First-principles data

Formula & Space group & Functional & Optimally tuned αSR [%] & Spatial spread of the Wannier orbital on which the hybrid functional is tuned [Å²] \\
\hline
Zn2OH(OH) & No. 36 & an optimally tuned hybrid (PBE-based) & 43.3 & 1.61 \\